formula & symmetry & system & functional & remark & result \\
\hline
cubic LuReNiAl(110) surface & F$\bar{4}$3m & film 8.9 angstroms in thickness & vdW-DF & - & DOS near E$_F$ (about ±0.2 eV) 1.006 states/eV per atom \\
tetragonal iron monoselenide & P4/nmm & atomically thin sheet, 3 monolayers & LDA & doubtful & DOS near E$_F$ (about ±0.2 eV) 0.740 states/eV per atom \\
tetragonal RhNiAs(100) surface & P4/nmm & film 5.3 angstroms in thickness & r2SCAN & doubtful & DOS near E$_F$ (about ±0.2 eV) 0.628 states/eV per atom \\
CaBi2 & Cmcm & (001) surface, 11.3 Å film & revPBE+D3(BJ) & - & DOS near E$_F$ (about ±0.2 eV) 0.616 states/eV per atom \\
rhombohedral ZnSnAsSb & R3m & - & BLYP & doubtful & DOS near E$_F$ (about ±0.2 eV) 0.043 states/eV per atom \\
AuCu3-type YSn$_3$(111) surface & Pm$\bar{3}$m & film 10.7 angstroms in thickness & PBEsol & doubtful & DOS near E$_F$ (about ±0.2 eV) 0.470 states/eV per atom \\
NiAs-type BiNi & P63/mmc & (10-10) surface, 7.1 Å film & PBE & - & DOS near E$_F$ (about ±0.2 eV) 0.924 states/eV per atom \\
orthorhombic Ag$_2$Cd(001) surface & Immm & film 9.0 angstroms in thickness & vdW-DF-cx & - & DOS near E$_F$ (about ±0.2 eV) 0.280 states/eV per atom \\
monoclinic WMoSi$_4$(100) surface & C2/m & film 3.9 angstroms in thickness & optB88-vdW & - & DOS near E$_F$ (about ±0.2 eV) 1.138 states/eV per atom \\
monoclinic IrCoGeSi & P2$_1$ & - & PBE & doubtful & DOS near E$_F$ (about ±0.2 eV) 0.263 states/eV per atom \\
L12 Cu3Au & Pm-3m & (111) surface, 6.6 Å film & r2SCAN & doubtful & DOS near E$_F$ (about ±0.2 eV) 0.476 states/eV per atom \\
Mn$_3$Sn & - & (0001) thin film, thickness t ≈ 8 Å & r2SCAN & - & DOS near E$_F$ (about ±0.2 eV) 0.916 states/eV per atom; spin polarisation of the electronic states near the Fermi level -38.52 %; maximum site-projected spin moment 3.515 Bohr magnetons \\
CdCrSe2 & R3m & - & PBEsol & - & DOS near E$_F$ (about ±0.2 eV) 0.524 states/eV per atom; average Fermi velocity 2.958 10⁵ m/s; spin polarisation of the electronic states near the Fermi level 100 %; maximum site-projected spin moment 3.580 Bohr magnetons \\
trigonal tin monophosphide(11$\bar{2}$0) surface & P$\bar{3}$m1 & film 6.2 angstroms in thickness & LDA & doubtful & DOS near E$_F$ (about ±0.2 eV) 0.081 states/eV per atom \\
hexagonal hafnium(III) nitride(10$\bar{1}$0) surface & P6$_3$/mmc & film 8.1 angstroms in thickness & r2SCAN & - & DOS near E$_F$ (about ±0.2 eV) 0.322 states/eV per atom \\
wolfram & - & (110) thin film, around 9 angstroms thick, outermost tungsten swapped out for indium & PBEsol & - & DOS near E$_F$ (about ±0.2 eV) 0.819 states/eV per atom \\
B11 TiAg & P4/nmm & - & LDA & - & DOS near E$_F$ (about ±0.2 eV) 0.476 states/eV per atom; average Fermi velocity 3.806 10⁵ m/s \\
tetragonal ScHfCu$_2$(110) surface & P4/mmm & film 11.3 angstroms in thickness & PBEsol & - & DOS near E$_F$ (about ±0.2 eV) 1.107 states/eV per atom \\
permingeatite (Cu$_3$SbSe$_4$) & - & (100) facet, film 14.1 angstroms in thickness & PBEsol & doubtful: the cell's symmetry or starting geometry may have kept it from a lower structure & DOS near E$_F$ (about ±0.2 eV) 0.515 states/eV per atom \\
cubic PbBi(001) surface & Fm$\bar{3}$m & film 6.4 angstroms in thickness & PBEsol & doubtful & DOS near E$_F$ (about ±0.2 eV) 0.620 states/eV per atom \\
L12 Pt$_3$Mn(111) surface & Pm$\bar{3}$m & film 4.5 angstroms in thickness & PBE & - & DOS near E$_F$ (about ±0.2 eV) 1.181 states/eV per atom; spin polarisation of the electronic states near the Fermi level -3.00 %; maximum site-projected spin moment 3.981 Bohr magnetons \\
Pd4Co2Si3 & Amm2 & (010) surface, 20.6 Å film & r2SCAN & - & DOS near E$_F$ (about ±0.2 eV) 0.447 states/eV per atom; spin polarisation of the electronic states near the Fermi level -40.53 %; maximum site-projected spin moment 1.347 Bohr magnetons \\
cubic cobalt metal(111) surface & Fm$\bar{3}$m & film 16.2 angstroms in thickness & r2SCAN & - & DOS near E$_F$ (about ±0.2 eV) 0.671 states/eV per atom; spin polarisation of the electronic states near the Fermi level -61.33 %; maximum site-projected spin moment 1.976 Bohr magnetons \\
Fe5CoNi2 & Cmm2 & (010) surface, 9.6 Å film & PBEsol & - & DOS near E$_F$ (about ±0.2 eV) 1.085 states/eV per atom; spin polarisation of the electronic states near the Fermi level -33.76 %; maximum site-projected spin moment 2.869 Bohr magnetons \\
CsCl-type ruthenium monoaluminide(110) surface & - & film 12.6 angstroms in thickness & PBE & - & DOS near E$_F$ (about ±0.2 eV) 0.921 states/eV per atom \\
titanium & - & (0001) thin film, around 12 angstroms thick, outermost titanium swapped out for tantalum & WC & - & DOS near E$_F$ (about ±0.2 eV) 1.622 states/eV per atom \\
hcp elemental iron(0001) surface & P6$_3$/mmc & film 3.8 angstroms in thickness & LDA & doubtful & DOS near E$_F$ (about ±0.2 eV) 1.820 states/eV per atom \\
AuAg3 & C2/m & (001) surface, 4.9 Å film & LDA & - & DOS near E$_F$ (about ±0.2 eV) 0.315 states/eV per atom \\
CsCl-type RuSi & Pm-3m & - & LDA & doubtful & DOS near E$_F$ (about ±0.2 eV) 0.140 states/eV per atom \\
tetragonal IrPd$_2$NiGe$_2$(001) surface & P$\bar{4}$m2 & film 12.7 angstroms in thickness & PBE & - & DOS near E$_F$ (about ±0.2 eV) 0.475 states/eV per atom \\
ZrTiSi2 & - & (100) film, about 7 Å thick (on the ordered crystal's own axes), with Ta for the outermost Ti & PBE & doubtful: the average over energy may be far from the value at the Fermi level itself, and can even change the other way & DOS near E$_F$ (about ±0.2 eV) 0.638 states/eV per atom \\
tetragonal AgCuSn(100) surface & I4/mmm & film 8.2 angstroms in thickness & LDA & - & DOS near E$_F$ (about ±0.2 eV) 0.356 states/eV per atom \\